First-principles data

| Formula | Symmetry | Case | Theory | Remark | Result |
|---|---|---|---|---|---|
| orthorhombic Mo2C | Pbcn, orthorhombic | substitutional Ru on the Mo site | RPBE on r2SCAN geometries | not checked against measurements | solution energy (against bulk Ru and bulk Mo) 0.82 eV |
| the gas-phase ligand exchange MoO2F2 + Al(CH3)2Cl → MoO2ClF + Al(CH3)2F | - | - | collision-limit rate theory on PW6B95-D3(BJ)//ωB97X-D3(BJ) | not checked against measurements; no saddle was found, and the real rate may be far lower | log10 of an upper bound on the rate constant in cm³ molecule⁻¹ s⁻¹ (100 °C, high-pressure limit) -9.5; log10 of an upper bound on the rate constant in cm³ molecule⁻¹ s⁻¹ (200 °C, high-pressure limit) -9.5; log10 of an upper bound on the rate constant in cm³ molecule⁻¹ s⁻¹ (300 °C, high-pressure limit) -9.5; log10 of an upper bound on the rate constant in cm³ molecule⁻¹ s⁻¹ (400 °C, high-pressure limit) -9.4 |
| Si(100)-(2×1), with one OH and one H on each dimer, and every OH on the same side of the row | - | band of the bend of SiH bonded to three Si (4 modes per cell) at the reacting site before the step O-H* + MoO2Cl2 → O-MoO2Cl* + HCl, 1.2 nm² cell | GGA-PBEsol | - | harmonic wavenumber (intensity-weighted mean) 577 cm-1 |
| [TiO(OH)3]- in aqueous media | - | tetrahedral geometry, singlet state | B3LYP-D4/C-PCM with 12 explicit outer waters | - | mean bond length from Ti to oxo 1.717 Å; mean bond length from Ti to hydroxide 1.867 Å; mean number of hydrogen bonds donated to the outer waters 3; mean number of hydrogen bonds accepted from the outer waters 6.5 |
| decomposition of CH3CH2CH3* to CH3CH2CH2* and H* on the Sc/Si-terminated (010) surface of ScSi indexed with c < a < b | - | - | RPBE//rev-vdW-DF2 | the program warned about an electronic state | energy of the transition state relative to the gas-phase reactant 1.51 eV |
| reaction 4 TaSi2(s) + Ta((CH3)3CN)(N(CH3)2)3(g) → Si3N4(s) + 5 SiC(s) + 5 TaC(s) + 27/2 H2(g) | - | - | r2SCAN+rVV10//rev-vdW-DF2 | this method missed its lab check, putting depositions too far uphill | electronic reaction energy -7.19 eV; reaction free energy with each gas at 1 bar (200 °C) -16.43 eV; reaction free energy with each gas at 1 bar (300 °C) -17.74 eV; reaction free energy with each gas at 1 bar (400 °C) -19.07 eV |
| pristine Rh(111) | - | F atom (bonded to Mo, and to Rh of the surface; one of 4 alike) of intact adsorbed MoF6, adsorbed at a surface density of 1.01 × 10¹⁴ per cm² | r2SCAN+rVV10 | - | bond length F-Mo 2.10 Å; bond length F-Rh (to the surface) 2.05 Å; height above the adsorbate-free surface's top heavy atom 2.0 Å |
| anosovite-type Ta3N5 | - | Cl in an interstitial position | DD-RSH-CAM | - | distance from the Cl atom to its nearest neighbour, N (charge +1) 1.83 Å; distance from the Cl atom to its nearest neighbour, Ta (charge -1) 2.49 Å |